DFT results

GGA-PBEsol gives the (10-10) surface of CuAl3 (P-3m1) (4.8 Å film) a mean NN distance of 2.547 Å, a z_max − z_min of the slab's atomic positions of 2.774 Å and a shortest nearest-neighbor distance of 2.482 Å. r2SCAN+D3(BJ) gives a 2D slab of ThTe2I2 (No. 12) (1 ML) a mean NN distance of 2.999 Å, a z_max − z_min of the atomic positions of 4.948 Å, an a of 7.767 Å and a length of lattice vector b of 14.33 Å. GGA-PBEsol predicts that a (110)-oriented Ba2AgSb surface (No. 225) (slab thickness = 8.7 Å) has a mean NN distance of 3.470 Å, a z_max − z_min of the slab's atomic positions of 5.700 Å and a shortest nearest-neighbor distance of 3.416 Å. r²SCAN predicts that a (001)-oriented HfTiO4 surface (No. 12) (slab thickness = 19.4 Å) has a mean NN distance of 1.900 Å, a z_max − z_min of the slab's atomic positions of 17.74 Å and a shortest nearest-neighbor distance of 1.791 Å. GGA-PBE gives a (11-20)-oriented Li2ClI surface (No. 166) (slab thickness = 8.0 Å) a mean NN distance of 2.460 Å, a z_max − z_min of the slab's atomic positions of 7.255 Å and a shortest nearest-neighbor distance of 2.323 Å. GGA-PBEsol gives a (110)-oriented rock-salt SrSe surface (No. 225) (slab thickness = 19.7 Å) a mean NN distance of 3.053 Å, a z_max − z_min of the slab's atomic positions of 17.56 Å and a shortest nearest-neighbor distance of 2.978 Å. GGA-PBEsol predicts that a (001)-oriented CuTaS3 surface (No. 62) (slab thickness = 5.8 Å) has a mean NN distance of 2.254 Å, a z_max − z_min of the slab's atomic positions of 3.784 Å and a shortest nearest-neighbor distance of 2.241 Å. r²SCAN gives the (10-10) surface of wurtzite AlP (P63mc) (10.0 Å film) a mean NN distance of 2.315 Å, a z_max − z_min of the slab's atomic positions of 8.161 Å and a shortest nearest-neighbor distance of 2.243 Å. GGA-PBEsol gives a (101)-oriented KInTe2 surface (No. 140) (slab thickness = 11.1 Å) a mean NN distance of 2.936 Å, a z_max − z_min of the slab's atomic positions of 9.415 Å and a shortest nearest-neighbor distance of 2.628 Å. GGA-PBEsol predicts that a (010)-oriented PtNiGe2 surface (No. 11) (slab thickness = 5.4 Å) has a mean NN distance of 2.357 Å, a z_max − z_min of the slab's atomic positions of 3.568 Å and a shortest nearest-neighbor distance of 2.298 Å. GGA-PBEsol gives the (010) surface of Li2SbNbO6 (Amm2) (13.3 Å film) a mean NN distance of 1.891 Å, a z_max − z_min of the slab's atomic positions of 12.69 Å and a shortest nearest-neighbor distance of 1.771 Å. GGA-PBE predicts that a (10-10)-oriented Ta2V3Si surface (No. 194) (slab thickness = 12.8 Å) has a mean NN distance of 2.555 Å, a z_max − z_min of the slab's atomic positions of 11.64 Å and a shortest nearest-neighbor distance of 2.151 Å. GGA-PBE gives a (11-20)-oriented Hf2N2S surface (No. 194) (slab thickness = 3.6 Å) a mean NN distance of 2.129 Å, a z_max − z_min of the slab's atomic positions of 2.862 Å and a shortest nearest-neighbor distance of 2.023 Å. GGA-PBEsol predicts that a (10-10)-oriented C14 HfAl2 surface (slab thickness = 13.5 Å) has a mean NN distance of 2.716 Å, a z_max − z_min of the slab's atomic positions of 12.55 Å and a shortest nearest-neighbor distance of 2.460 Å. GGA-PBEsol predicts that a (010) film of Ta2O5 (about 13 Å thick, with S for the outermost O) has a mean NN distance of 2.026 Å, a z_max − z_min of the atomic positions of 12.97 Å and a substituent–host NN distance in the slab of 2.233 Å. GGA-PBEsol predicts that a (100)-oriented InGaS2 surface (No. 31) (slab thickness = 7.6 Å) has a mean NN distance of 2.402 Å, a z_max − z_min of the slab's atomic positions of 7.447 Å and a shortest nearest-neighbor distance of 2.221 Å.